Simulation summary

formula	space group	theory	remark	result
Ba4KO5	Immm	r2SCAN+rVV10	the magnetic order is undecided	largest local moment 0.23 μ_B; magnetisation μ0M 0.06 T; absolute spin polarisation at the Fermi level 97 %; min(E_non-FM) − EFM 0.0 meV per magnetic atom
Mg30MnNbO32	P4/mmm	r2SCAN+U	the magnetic order is undecided	largest local moment 4.20 μ_B; magnetisation μ0M 0.04 T; min(E_non-FM) − EFM -2 meV per magnetic atom
AuTi3O	Pm-3m	r²SCAN	-	largest local moment 0.40 μ_B; magnetisation μ0M 0.32 T; absolute spin polarisation at the Fermi level 56 %; min(E_non-FM) − EFM 14 meV per magnetic atom
HfMnLiSe4	Imma	r²SCAN	-	largest local moment 3.87 μ_B; magnetisation μ0M 0.00 T; min(E_non-FM) − EFM -10 meV per magnetic atom
CsO3	P21/c	r2SCAN+U	the magnetic order is undecided	largest local moment 0.29 μ_B; magnetisation μ0M 0.00 T; min(E_non-FM) − EFM 0.0 meV per magnetic atom
CoFe2B2	P4/mbm	r²SCAN	-	largest local moment 2.36 μ_B; magnetisation μ0M 1.68 T; absolute spin polarisation at the Fermi level 45 %; min(E_non-FM) − EFM 116 meV per magnetic atom
YCr(BO3)2	R-3	r2SCAN+U	the magnetic order is undecided	largest local moment 2.48 μ_B; magnetisation μ0M 0.34 T; min(E_non-FM) − EFM 0.0 meV per magnetic atom
Ce2CaN3	C2/m	r²SCAN	-	largest local moment 0.48 μ_B; magnetisation μ0M 0.12 T; absolute spin polarisation at the Fermi level 93 %; min(E_non-FM) − EFM 7 meV per magnetic atom
thiospinel Cr2MgS4	-	r²SCAN	-	largest local moment 2.80 μ_B; magnetisation μ0M 0.53 T; min(E_non-FM) − EFM 9 meV per magnetic atom
Ga3CdTh4	Imm2	r²SCAN	-	largest local moment 0.20 μ_B; magnetisation μ0M 0.07 T; absolute spin polarisation at the Fermi level 16 %; min(E_non-FM) − EFM 47 meV per magnetic atom
WTi	Cmmm	r²SCAN	the magnetic order is undecided	largest local moment 0.10 μ_B; absolute spin polarisation at the Fermi level 3 %
monoclinic VO2	P21/c	r2SCAN+U	the magnetic order is undecided	largest local moment 0.82 μ_B; magnetisation μ0M 0.39 T; min(E_non-FM) − EFM 0.0 meV per magnetic atom
V2SiO5	I41/amd	r²SCAN	-	largest local moment 1.43 μ_B; magnetisation μ0M 0.00 T; min(E_non-FM) − EFM -77 meV per magnetic atom
Co2Ge	Pnma	r²SCAN	-	largest local moment 1.20 μ_B; magnetisation μ0M 0.58 T; absolute spin polarisation at the Fermi level 45 %; min(E_non-FM) − EFM 5 meV per magnetic atom
Pd2Sc5	C2/c	r²SCAN	the magnetic order is undecided	largest local moment 0.16 μ_B; magnetisation μ0M 0.11 T; absolute spin polarisation at the Fermi level 3 %; min(E_non-FM) − EFM 0.0 meV per magnetic atom
FeMnNiO4	Imma	r²SCAN	-	largest local moment 3.56 μ_B; magnetisation μ0M 0.16 T; absolute spin polarisation at the Fermi level 100 %; min(E_non-FM) − EFM -244 meV per magnetic atom
Rb3GdBr6	C2/c	r²SCAN	the magnetic order is undecided	largest local moment 6.97 μ_B; magnetisation μ0M 0.21 T; min(E_non-FM) − EFM 0.0 meV per magnetic atom
Ni7Co	Fm-3m	r²SCAN	-	largest local moment 1.96 μ_B; magnetisation μ0M 0.95 T; absolute spin polarisation at the Fermi level 72 %; min(E_non-FM) − EFM 38 meV per magnetic atom
V2SnO6	C2/m	r2SCAN+U	-	largest local moment 0.77 μ_B; magnetisation μ0M 0.00 T; min(E_non-FM) − EFM -22 meV per magnetic atom
Ta5Ti2	I4/mmm	r²SCAN	-	largest local moment 0.85 μ_B; magnetisation μ0M 0.00 T; absolute spin polarisation at the Fermi level 0.00 %; min(E_non-FM) − EFM -24 meV per magnetic atom
La2GeSi2	Cmcm	r2SCAN+rVV10	the magnetic order is undecided	largest local moment 0.12 μ_B; magnetisation μ0M 0.04 T; absolute spin polarisation at the Fermi level 29 %
Ga3FeCs4S8	P1	r²SCAN	-	largest local moment 3.62 μ_B; magnetisation μ0M 0.00 T; min(E_non-FM) − EFM -26 meV per magnetic atom
Ni5Si	Cmmm	r²SCAN	-	largest local moment 0.46 μ_B; magnetisation μ0M 0.35 T; absolute spin polarisation at the Fermi level 53 %; min(E_non-FM) − EFM 16 meV per magnetic atom
Mn4TbSi2	Cmmm	r²SCAN	4f moments left out	largest local moment 3.45 μ_B; magnetisation μ0M 0.00 T; absolute spin polarisation at the Fermi level 0.00 %